First-principles data

Q: What does LC-ωPBE give for thortveitite (scandium disilicate) (C2/m, #12) (under 10 GPa pressure)?
A: The computed band gap is 12.42 eV.

In the lab, unstrained PtSn (B8_1, P63/mmc) shows a band gap of 0 eV (a metal, no gap).
Task: estimate the DFT (LDA) result for NiAs-type PtSn (P63/mmc) (+1.5% biaxial strain in the (11-20) plane).
Answer: computed band gap 0.00 eV

Q: What does HSE06+D3 give for SnGeSSe$_{3}$ (P2$_{1}$/m, #11)?
A: The computed band gap is 0.92 eV.

Task: estimate the vdW-DF result for TiPt2S2Se4 (P3m1) (on the lattice of ZrPt2S2Se4).
Answer: computed band gap 0.00 eV

Experiment gives unstrained TiO2 (brookite, Pbca) a band gap of 3.2 eV.
Q: What does GFN1-xTB (tight binding) give for brookite titania (Pbca, #61) (+0.75% equibiaxial strain in (001))?
A: The computed band gap is 2.06 eV.

Q: What does DD-r2SCANH give for C$_{18}$H$_{22}$Al$_{2}$O$_{4}$Se$_{2}$ (P$\bar{1}$, #2) (under 3 GPa pressure)?
A: The computed band gap is 5.92 eV.

Task: estimate the HISS result for Cd$_{2}$RbCsSbAs (P4mm, #99).
Answer: computed band gap 0.67 eV

Measurements on TiGe2 (Fddd) find a band gap of 0 eV (metallic, no gap).
Q: What does r2SCAN+SOC give for TiGe2 (I4/mmm)?
A: The computed band gap is 0.00 eV.

Task: estimate the HSEsol result for Cu$_{6}$Ba$_{3}$SiGe$_{2}$ (C2/m, #12) (ordering with C2/m symmetry, 56% of pairs unlike).
Answer: computed band gap 0.00 eV

Task: estimate the WC result for a 2D sheet of AmOI (remark: doubtful).
Answer: computed band gap 0.00 eV

Q: What does DFT-PBEsol give for WVGe$_{4}$ (C2/m, #12) ((100)-plane biaxial strain: -2.4%, cell clamped out of plane)?
A: The computed band gap is 0.00 eV.

Measurements on Ga2S3 (Cc) find a band gap of 3.2 eV.
Task: estimate the LAK result for hexagonal gallium sesquisulfide (P6$_{1}$, #169).
Answer: computed band gap 2.70 eV